DFT results

When AuW3 (space group Pm-3n, no. 223) (+1.6% strain along [111], no Poisson relaxation) is calculated with HISS, the energy relative to the unstrained structure is 3.626 meV per atom and the uniaxial tensile stress (negative in compression) is 4.490 GPa.
We ran r2SCAN+D3(BJ) on GeHg3O4 (space group P1, no. 1) (+0.75% (100) biaxial strain) and found that its energy relative to the unstrained structure is 0.428 meV per atom and its average of the two in-plane principal stresses (tension taken as positive) is 0.738 GPa.
We ran PBEsol on AlFe14Mn (space group Cmmm, no. 65) (+1.5% strain along [001], no Poisson relaxation) (remark: doubtful) and found that its energy relative to the unstrained structure is 2.566 meV per atom.
When HgGa4As4S (space group R3m) (+2.4% biaxial strain in the (10-10) plane) is calculated with PBEsol, the energy relative to the unstrained structure is 10.53 meV per atom and the average of the two in-plane principal stresses (tension taken as positive) is 3.039 GPa.
We ran HSE06 on AgF7In2 (space group R-3m, no. 166) (under uniaxial strain of -2.25% in the [0001] direction) and found that its energy relative to the unstrained structure is 2.772 meV per atom and its uniaxial tensile stress (negative in compression) is -2.565 GPa.
When CdGeNSr2 (space group P2_1/m, no. 11) (-2% (001) biaxial strain) is calculated with r2SCAN (remark: doubtful), the energy relative to the unstrained structure is 6.576 meV per atom.
We ran LDA on L21 AlCo2Ti (+3% strain along [001], no Poisson relaxation) (remark: doubtful) and found that its energy relative to the unstrained structure is 8.543 meV per atom and its uniaxial tensile stress (negative in compression) is 6.684 GPa.
We ran MEAM (force field) on fct CoPt ([100], [001] shear strain component = +3.38%) and found that its energy relative to the unstrained structure is 5.592 meV per atom and its shear stress component is 3.926 GPa.